formula & symmetry & case & functional & remark & result \\
\hline
ordered Ba$_{0.5}$Sr$_{0.5}$Ge & Pmc2$_{1}$ & neutral Sr vacancy (V$_{\mathrm{Sr}}$), supercell size: 32 atoms & GGA-PBEsol & - & DOS within ~0.4 eV of E$_{F}$ 0.425 states/eV per atom \\
Li$_{5}$CaZn$_{5}$Sn & Cm & - & GGA-PBEsol & doubtful: the cell and its end members may not have kept one structure & alloy formation enthalpy from the Immm parent compounds Ca$_{6}$Zn$_{5}$Sn and Li$_{6}$Zn$_{5}$Sn 39.02 meV/atom \\
ordered Mg$_{0.375}$Cd$_{0.125}$Hg$_{0.5}$Se & C2 & - & GGA-PBEsol & - & average volume per atom 24.8 Å³/atom \\
Ca2PbSnO6 & P21/c & - & r2SCAN+rVV10 & - & m$_{e}$* 0.47 m_e \\
CaRh$_{2}$Ge$_{2}$ & I4/mmm & - & r²SCAN & - & lattice parameter a 4.140 Å; c 10.41 Å \\
Cu2AlBSe4 & I-4 & Ge substituting for B, 1 in 4 & GGA-PBEsol & - & substitution energy E$_{sub}$ 0.56 eV \\
YRuCo$_{2}$Ga$_{4}$ & R$\bar{3}$m & substitutional Zn impurity at the Ga site (Zn$_{\mathrm{Ga}}$) (13-fold site), substituted fraction x = 1/16 & HISS & - & DOS within ~0.4 eV of E$_{F}$ 0.314 states/eV per atom \\
Mo6SnSe8 & R-3 & neutral Se vacancy (3-fold site), 30-atom cell, from the pure elements & r²SCAN & - & formation enthalpy 2.61 eV \\
ordered Sr$_{0.5}$Ca$_{0.5}$Si$_{0.75}$Ge$_{0.25}$N & Pm & - & PET-OMat-S (machine-learned potential) & - & formation energy per atom -0.73 eV atom⁻¹ \\
Au$_{7}$Ag$_{6}$ & R$\bar{3}$m & substitutional Pb impurity at the Ag site (Pb$_{\mathrm{Ag}}$) (16-fold site), substituted fraction x = 1/24 & r²SCAN & - & substitution energy E$_{sub}$ 0.02 eV \\
SrFeRhAs$_{2}$ & I$\bar{4}$m2 & (100) facet, slab thickness = 6.0 Å & r²SCAN & - & surface formation energy 0.93 J m⁻² \\
Fr4K2ICl5 & P-3m1 & - & r²SCAN & - & directional harmonic mean hole mass ⟨1/m$_{h}$*⟩⁻¹ 1.828 m_e; G$_{H}$ 6.21 GPa; Hill-averaged Young's modulus 16.24 GPa; single-crystal elastic constant C11 21.21 GPa; single-crystal elastic constant C12 8.25 GPa; single-crystal elastic constant C13 12.12 GPa \\
MgCuP & F$\bar{4}$3m & (110) facet, slab thickness = 6.1 Å & r²SCAN & - & surface formation energy 0.88 J m⁻² \\
In5Cl3I2 & C2/m & (100) surface, 6.3 Å film & GW (G0W0@PBEsol) & - & theoretical lowest direct band-gap energy E$_{dir}$ 3.676 eV \\
YSc2AlInN5 & C2/m & - & GGA-PBEsol & doubtful & m$_{e}$* 0.40 m_e \\
triclinic CaSi$_{2}$O$_{5}$ & - & substitutional Fe impurity at the Si site (Fe$_{\mathrm{Si}}$) (site 5 of 5), substituted fraction x = 1/8 & r2SCAN+rVV10 & - & substitution energy E$_{sub}$ 5.97 eV \\